formula & space group & functional & mean phonon frequency (Hg) [cm-1] & mean phonon frequency (P) [cm-1] \\
\hline
HgP2 & R3m & r2SCAN+rVV10 & 34 & 286 \\